DFT results

Task: estimate the r²SCAN shifted to the HSE06 gap result for BaSi6N8 in Imm2.
Answer: threshold energy for direct absorption of 1 per micrometer 4.94 eV, calculated absorption onset relative to the band gap 0.42 eV, threshold energy for direct absorption of 10 per micrometer 5.62 eV, direct optical absorption coefficient α at λ = 589 nm 0.00 per μm and maximum theoretical PV efficiency for a 0.5-micrometer-thick absorber (direct absorption only) 0.0 %

Q: What does r²SCAN+rVV10 shifted to the HSE06 gap give for rhombohedral TlNbO<sub>3</sub> (thallium metaniobate) in R-3, No. 148?
A: The threshold energy for direct absorption of 1 per micrometer is 3.99 eV, the calculated absorption onset relative to the band gap is 0.89 eV, the threshold energy for direct absorption of 10 per micrometer is 4.24 eV, the direct optical absorption coefficient α at λ = 589 nm is 0.00 per μm and the maximum theoretical PV efficiency for a 0.5-micrometer-thick absorber (direct absorption only) is 0.0 %.

Task: estimate the r²SCAN+rVV10 shifted to the HSE06 gap result for monoclinic Rb<sub>3</sub>K<sub>2</sub>AgBr<sub>6</sub> in C2/m, No. 12.
Answer: threshold energy for direct absorption of 1 per micrometer 5.17 eV, calculated absorption onset relative to the band gap 0.81 eV, threshold energy for direct absorption of 10 per micrometer 5.86 eV, direct optical absorption coefficient α at λ = 589 nm 0.00 per μm and maximum theoretical PV efficiency for a 0.5-micrometer-thick absorber (direct absorption only) 0.0 %

Task: estimate the r²SCAN+rVV10 shifted to the HSE06 gap result for trigonal Cs<sub>3</sub>As<sub>2</sub>Cl<sub>9</sub> in P-3m1, No. 164.
Answer: threshold energy for direct absorption of 1 per micrometer 3.24 eV, calculated absorption onset relative to the band gap 0.04 eV, threshold energy for direct absorption of 10 per micrometer 3.51 eV, direct optical absorption coefficient α at λ = 589 nm 0.00 per μm and maximum theoretical PV efficiency for a 0.5-micrometer-thick absorber (direct absorption only) 2.5 %

Task: estimate the r²SCAN+U shifted to the HSE06 gap result for rhombohedral gadolinium chromium borate.
Answer: threshold energy for direct absorption of 1 per micrometer 5.00 eV, calculated absorption onset relative to the band gap 0.21 eV, threshold energy for direct absorption of 10 per micrometer 5.37 eV, direct optical absorption coefficient α at λ = 589 nm 0.00 per μm and maximum theoretical PV efficiency for a 0.5-micrometer-thick absorber (direct absorption only) 0.0 %

Q: What does r²SCAN shifted to the HSE06 gap give for rhombohedral Cd<sub>2</sub>ScSbO<sub>6</sub> in R3, No. 146?
A: The threshold energy for direct absorption of 1 per micrometer is 4.33 eV, the calculated absorption onset relative to the band gap is 0.69 eV, the threshold energy for direct absorption of 10 per micrometer is 4.89 eV, the direct optical absorption coefficient α at λ = 589 nm is 0.00 per μm and the maximum theoretical PV efficiency for a 0.5-micrometer-thick absorber (direct absorption only) is 0.0 %.

Task: estimate the r²SCAN shifted to the HSE06 gap result for monoclinic PbPu<sub>2</sub>O<sub>6</sub> in C2/m, No. 12.
Answer: threshold energy for direct absorption of 1 per micrometer 3.14 eV, calculated absorption onset relative to the band gap 0.10 eV, threshold energy for direct absorption of 10 per micrometer 3.32 eV, direct optical absorption coefficient α at λ = 589 nm 0.00 per μm and maximum theoretical PV efficiency for a 0.5-micrometer-thick absorber (direct absorption only) 3.2 %

Q: What does r²SCAN shifted to the HSE06 gap give for GeSiO4 in I-4?
A: The threshold energy for direct absorption of 1 per micrometer is 7.49 eV, the calculated absorption onset relative to the band gap is 0.68 eV, the threshold energy for direct absorption of 10 per micrometer is 7.87 eV, the direct optical absorption coefficient α at λ = 589 nm is 0.00 per μm and the maximum theoretical PV efficiency for a 0.5-micrometer-thick absorber (direct absorption only) is 0.0 %.

Q: What does r²SCAN+U shifted to the HSE06 gap give for monoclinic Cr<sub>2</sub>Ge<sub>2</sub>O<sub>7</sub> in C2/m, No. 12?
A: The threshold energy for direct absorption of 1 per micrometer is 4.42 eV, the calculated absorption onset relative to the band gap is 0.16 eV, the threshold energy for direct absorption of 10 per micrometer is 4.54 eV, the direct optical absorption coefficient α at λ = 589 nm is 0.00 per μm and the maximum theoretical PV efficiency for a 0.5-micrometer-thick absorber (direct absorption only) is 0.0 %.

Task: estimate the r²SCAN+rVV10 shifted to the HSE06 gap result for C12H13CuNO3 in P-1.
Answer: threshold energy for direct absorption of 1 per micrometer 2.99 eV, calculated absorption onset relative to the band gap 0.00 eV, threshold energy for direct absorption of 10 per micrometer 3.38 eV, direct optical absorption coefficient α at λ = 589 nm 0.00 per μm and maximum theoretical PV efficiency for a 0.5-micrometer-thick absorber (direct absorption only) 3.2 %

Task: estimate the r²SCAN shifted to the HSE06 gap result for trigonal Ba<sub>2</sub>MgH<sub>6</sub> in P-3m1, No. 164.
Answer: threshold energy for direct absorption of 1 per micrometer 4.04 eV, calculated absorption onset relative to the band gap 0.16 eV, threshold energy for direct absorption of 10 per micrometer 4.52 eV, direct optical absorption coefficient α at λ = 589 nm 0.00 per μm and maximum theoretical PV efficiency for a 0.5-micrometer-thick absorber (direct absorption only) 0.0 %

Task: estimate the r²SCAN+rVV10 shifted to the HSE06 gap result for monoclinic Cd(HSO<sub>4</sub>)<sub>2</sub> in P2<sub>1</sub>/c, No. 14.
Answer: threshold energy for direct absorption of 1 per micrometer 7.23 eV, calculated absorption onset relative to the band gap 0.77 eV, threshold energy for direct absorption of 10 per micrometer 7.80 eV, direct optical absorption coefficient α at λ = 589 nm 0.00 per μm and maximum theoretical PV efficiency for a 0.5-micrometer-thick absorber (direct absorption only) 0.0 %

Q: What does r²SCAN shifted to the HSE06 gap give for rhombohedral SrCaO<sub>2</sub> in R-3m, No. 166?
A: The threshold energy for direct absorption of 1 per micrometer is 5.19 eV, the calculated absorption onset relative to the band gap is 0.26 eV, the threshold energy for direct absorption of 10 per micrometer is 5.41 eV, the direct optical absorption coefficient α at λ = 589 nm is 0.00 per μm and the maximum theoretical PV efficiency for a 0.5-micrometer-thick absorber (direct absorption only) is 0.0 %.

Q: What does r²SCAN shifted to the HSE06 gap give for monoclinic Ac<sub>3</sub>AuO<sub>6</sub> in P2/m, No. 10?
A: The threshold energy for direct absorption of 1 per micrometer is 3.65 eV, the calculated absorption onset relative to the band gap is 0.32 eV, the threshold energy for direct absorption of 10 per micrometer is 4.26 eV, the direct optical absorption coefficient α at λ = 589 nm is 0.00 per μm and the maximum theoretical PV efficiency for a 0.5-micrometer-thick absorber (direct absorption only) is 0.8 %.

Task: estimate the r²SCAN shifted to the HSE06 gap result for Bi3VO7 in P-1.
Answer: threshold energy for direct absorption of 1 per micrometer 3.85 eV, calculated absorption onset relative to the band gap 0.02 eV, threshold energy for direct absorption of 10 per micrometer 4.34 eV, direct optical absorption coefficient α at λ = 589 nm 0.00 per μm and maximum theoretical PV efficiency for a 0.5-micrometer-thick absorber (direct absorption only) 0.1 %

Task: estimate the r²SCAN shifted to the HSE06 gap result for orthorhombic RbPuF<sub>4</sub> in Pnma, No. 62.
Answer: threshold energy for direct absorption of 1 per micrometer 3.79 eV, calculated absorption onset relative to the band gap 0.10 eV, threshold energy for direct absorption of 10 per micrometer 7.29 eV, direct optical absorption coefficient α at λ = 589 nm 0.00 per μm and maximum theoretical PV efficiency for a 0.5-micrometer-thick absorber (direct absorption only) 0.2 %